Calculated properties

crystal & symmetry & system & functional & remark & ΔE$_{f}$ [eV] \\
\hline
orthorhombic MgHgS$_{2}$ & Pmc2$_{1}$ & neutral S vacancy (site 2 of 2), relative to the pure elements, supercell of 32 atoms & MACE-MPA-0 (machine-learned potential) & - & 2.2 \\
trigonal In$_{5}$Ga$_{3}$TeSe$_{7}$ & P3m1 & neutral Se vacancy (site 7 of 7), relative to the pure elements, supercell of 48 atoms & r2SCAN+D4 & doubtful: it includes the strain energy of another functional's geometry & 3.6 \\
C3Se2Cl4 & P21/m & neutral C vacancy (next to 2 C), 36-atom cell, from the pure elements & r2SCAN+rVV10 & - & 2.2 \\
CaPtP & P-3m1 & neutral Ca vacancy, 54-atom cell, from the pure elements & TM & doubtful: it includes the strain energy of another functional's geometry & 4.0 \\
orthorhombic CoAl$_{2}$TeO$_{8}$ & Cmmm & neutral Co on the Al site, relative to the pure elements, supercell of 24 atoms & r²SCAN & doubtful & 5.1 \\
cubic MgY$_{3}$C & Pm-3m & neutral Mg vacancy, relative to the pure elements, supercell of 40 atoms & DFT-LDA & - & 1.6 \\
Sc6In2N & Fm-3m & neutral Kr interstitial, 36-atom cell, from the pure elements & AM05 & doubtful: it includes the strain energy of another functional's geometry & 5.4 \\
rhombohedral SnGe$_{5}$Si$_{8}$ & R3m & neutral Si vacancy (site 8 of 8), relative to the pure elements, supercell of 42 atoms & optB88-vdW & doubtful: it includes the strain energy of another functional's geometry & 2.9 \\
tetragonal Ag$_{5}$ZnIn & P4/mmm & neutral Zn vacancy, relative to the pure elements, supercell of 28 atoms & r²SCAN & - & 0.6 \\
orthorhombic GaAl$_{5}$PAs$_{5}$ & Pmm2 & neutral As vacancy (site 2 of 5), relative to the pure elements, supercell of 24 atoms & DFT-LDA & doubtful: it includes the strain energy of another functional's geometry & 3.6 \\
Pb3Zr2TiO9 & P3m1 & neutral Pb vacancy (site 1 of 3), 30-atom cell, from the pure elements & r²SCAN & - & 5.4 \\
Pb4SSe3 & Imm2 & neutral Se vacancy (site 1 of 2), 32-atom cell, from the pure elements & DFT-LDA & doubtful: it includes the strain energy of another functional's geometry & 2.4 \\
tetragonal Cu$_{2}$MnGaSe$_{4}$ & I-42m & neutral Cu on the Mn site, relative to the pure elements, supercell of 32 atoms & GGA-PBEsol & - & 0.5 \\
monoclinic K$_{3}$TaNb$_{2}$O$_{9}$ & Pm & neutral Nb vacancy (site 1 of 2), relative to the pure elements, supercell of 30 atoms & MACE-MPA-0 (machine-learned potential) & - & 15.4 \\
triclinic Pb$_{4}$Sn$_{2}$Se$_{3}$Te$_{3}$ & P1 & neutral Se vacancy (site 1 of 3), relative to the pure elements, supercell of 24 atoms & r²SCAN & doubtful: it includes the strain energy of another functional's geometry & 2.5 \\
cubic YAuAgAl & F-43m & neutral Au on the Al site, relative to the pure elements, supercell of 32 atoms & TPSS & doubtful: it includes the strain energy of another functional's geometry & 0.1 \\